Computed values

r²SCAN run on Ca₄LaS₅ (I4/mmm, tetragonal) finished: mean Bader charge on calcium atoms = 1.51 e, mean Bader charge on lanthanum atoms = 1.65 e, mean Bader charge on sulfur atoms = -1.54 e
r²SCAN run on MnNi₆Zn₂ (Fmmm, orthorhombic) finished: mean Bader charge on manganese atoms = 0.63 e, mean Bader charge on nickel atoms = -0.16 e, mean Bader charge on zinc atoms = 0.17 e
r²SCAN run on Sr₂PbHfO₆ (P2₁/c, monoclinic) finished: mean Bader charge on strontium atoms = 1.63 e, mean Bader charge on lead atoms = 2.15 e, mean Bader charge on hafnium atoms = 2.68 e, mean Bader charge on oxygen atoms = -1.35 e
r²SCAN run on LuMn₆Ge₆ (P6/mmm, hexagonal) finished: mean Bader charge on lutetium atoms = 1.60 e, mean Bader charge on manganese atoms = 0.26 e, mean Bader charge on germanium atoms = -0.52 e
r²SCAN+rVV10 run on C₅H₅BF₄KNO (Pbcm, orthorhombic) finished: mean Bader charge on potassium atoms = 0.91 e, mean Bader charge on boron atoms = 2.40 e, mean Bader charge on carbon atoms = 0.21 e, mean Bader charge on oxygen atoms = -1.26 e, mean Bader charge on nitrogen atoms = -1.34 e, mean Bader charge on hydrogen atoms = 0.30 e
r²SCAN run on WRh₅Ga₄ (P4/mmm, tetragonal) finished: mean Bader charge on tungsten atoms = 0.80 e, mean Bader charge on rhodium atoms = -0.68 e, mean Bader charge on gallium atoms = 0.65 e
r²SCAN run on Y₄RuIr (C2/c, monoclinic) finished: mean Bader charge on yttrium atoms = 1.34 e, mean Bader charge on ruthenium atoms = -2.33 e, mean Bader charge on iridium atoms = -3.03 e
r²SCAN run on Sr₂Pb (Pnma, orthorhombic) finished: mean Bader charge on strontium atoms = 1.27 e, mean Bader charge on lead atoms = -2.54 e